ωB97M-V/SMD//B3LYP-D4 predicts that the aqueous Si(OH)<sub>3</sub>-OSiH<sub>3</sub> + OH⁻ reaction (Si–O cleavage, SiO<sub>2</sub> cluster model) (no further explicit waters, etchant at 1 mol/L, associative path) (remark: this method missed its lab check; with so few waters the separated reactants lie too high, so the etchant seems too reactive) has an electronic energy of the pre-reaction complex with respect to the separated reactants of -91.1 kJ mol⁻¹, an electronic energy change from the separated reactants to the first transition state (forming the Si-O bond) of -43.1 kJ mol⁻¹, an electronic energy of the adduct intermediate relative to the separated reactants of -96.9 kJ mol⁻¹, an E<sub>el</sub>(TS2, Si–O cleavage) − E<sub>el</sub>(separated reactants) of -68.1 kJ mol⁻¹ and an electronic energy change from the isolated reactants to the product complex of -87.0 kJ mol⁻¹.

ωB97M-V/SMD//B3LYP-D4 predicts that the aqueous cleavage of the B-O bond of B(OH)2-OPO(OH)2 (a cluster model of borophosphosilicate glass) by HF2⁻ (3 extra explicit H2O, [etchant] = 1 M, associative pathway) (remark: this method missed its lab check) has an electronic energy of the pre-reaction complex with respect to the separated reactants of -88.7 kJ mol⁻¹, an electronic energy ΔE of transition state 1 (hydrogen transfer and B–F bond formation) referenced to the free reactants of -61.9 kJ mol⁻¹, an electronic energy of the adduct intermediate relative to the separated reactants of -110.3 kJ mol⁻¹, an E<sub>el</sub>(TS2, B–O cleavage) − E<sub>el</sub>(separated reactants) of -78.3 kJ mol⁻¹ and an electronic energy change from the isolated reactants to the product complex of -100.8 kJ mol⁻¹.

ωB97M-V/SMD//B3LYP-D4 gives Si nitride Si-N scission by H<sub>3</sub>PO<sub>4</sub> (Si(NH<sub>2</sub>)<sub>3</sub>-N(SiH<sub>3</sub>)<sub>2</sub> cluster, aqueous phase) (3 extra explicit H2O, [etchant] = 1 M, associative pathway) (remark: this method missed its lab check) an electronic energy of the pre-reaction complex with respect to the separated reactants of -72.1 kJ mol⁻¹, an electronic energy change from the separated reactants to the first transition state (forming the Si-O bond) of -64.5 kJ mol⁻¹, an electronic energy of the first intermediate (adduct) relative to the separated reactants of -95.8 kJ mol⁻¹, a second-step (2 H transfers) transition-state electronic energy relative to the reactants at infinite separation of -74.4 kJ mol⁻¹, an electronic energy ΔE of intermediate 2 (adduct) referenced to the free reactants of -155.4 kJ mol⁻¹ and a ΔE<sub>elec</sub> of the third TS (2 H transfers) relative to the isolated reactants of -105.0 kJ mol⁻¹.

ωB97M-V/SMD//B3LYP-D4 gives the aqueous cleavage of the Y-O bond of Y(OH)2(H2O)-OSi(OH)3 (a cluster model of a silicate of Y) by H2O2 (keeping its O-O bond) (3 further explicit waters, etchant at 1 mol/L, a path on which the metal first binds the new group) (remark: this method missed its lab check; includes the metal's uptake of water; the metal may hold too few waters; forms with a further bridge, which can be much lower, were left out) an electronic energy of the pre-reaction complex with respect to the separated reactants of -116.5 kJ mol⁻¹, an electronic energy change from the separated reactants to the first transition state (forming the Y-O bond) of -98.3 kJ mol⁻¹, an electronic energy of the 1st intermediate (target bond intact, non-water ligand added to the metal) minus the sum of the electronic energies of the isolated reactants of -111.5 kJ mol⁻¹, a second-step (2 H transfers) transition-state electronic energy relative to the reactants at infinite separation of -84.4 kJ mol⁻¹, an electronic energy ΔE of intermediate 2 measured from the isolated reactants, with the bond retained and a new non-aqua ligand on the metal of -135.3 kJ mol⁻¹ and a ΔE<sub>elec</sub> of the third TS (2 H transfers) relative to the isolated reactants of -88.1 kJ mol⁻¹.